Calculated properties

| compound | space group | case | theory | remark | result |
|---|---|---|---|---|---|
| orthorhombic palladium diselenide | - | neutral copper in an interstitial position, 24-atom supercell | optB88-vdW | - | electronic density of states near the Fermi level (within about 0.4 eV) 0.567 states/eV per atom |
| palladium nickel silicide (PdNi₃Si₄) | No. 11 | neutral vacant nickel site (site 1 of 3), 32-atom supercell | DFT-PBE | - | electronic density of states near the Fermi level (within about 0.4 eV) 0.310 states/eV per atom |
| Zr₆Co₄GeSi₅ | No. 8 | - | MS2 | - | electronic density of states near the Fermi level (within about 0.4 eV) 0.714 states/eV per atom |
| VTeSe | - | tantalum on the vanadium site in a sheet, 14.3% Ta substitution | DFT (LDA) | - | electronic density of states near the Fermi level (within about 0.4 eV) 0.733 states/eV per atom; degree of spin polarisation around EF -7.64 %; total spin moment per cell 4.741 μ_B; maximum local spin moment 0.653 μ_B |
| AuLiZn₂ intermetallic | No. 225 | - | PBE+D3(BJ) | - | electronic density of states near the Fermi level (within about 0.4 eV) 0.270 states/eV per atom |
| palladium bismuth antimonide (Pd₂BiSb) | No. 187 | - | DFT-PBE | - | electronic density of states near the Fermi level (within about 0.4 eV) 0.510 states/eV per atom |
| ZrAg intermetallic | No. 166 | - | DFT-r2SCAN | - | electronic density of states near the Fermi level (within about 0.4 eV) 0.909 states/eV per atom |
| Nb₂CAl MAX phase | - | neutral vacant niobium site, 32-atom supercell | r2SCAN+SOC | - | electronic density of states near the Fermi level (within about 0.4 eV) 0.368 states/eV per atom |
| TiGeSi | P2 | - | DFT-r2SCAN | - | electronic density of states near the Fermi level (within about 0.4 eV) 0.342 states/eV per atom |
| rhombohedral nickel(II) sulfide | - | copper on the nickel site, 16.7% Cu substitution | DFT-r2SCAN | - | electronic density of states near the Fermi level (within about 0.4 eV) 0.572 states/eV per atom |
| PtPdSi2 | Pmc21 | As substituting for Si (next to 4 Pd, 2 Pt and 2 Si), 1 in 16 | DFT (LDA) | - | electronic density of states near the Fermi level (within about 0.4 eV) 0.272 states/eV per atom |
| 3R-niobium disulfide | No. 160 | chlorine on the sulfur site (site 1 of 2), 4.17% Cl substitution | PBE+D3(BJ) | doubtful | electronic density of states near the Fermi level (within about 0.4 eV) 0.631 states/eV per atom |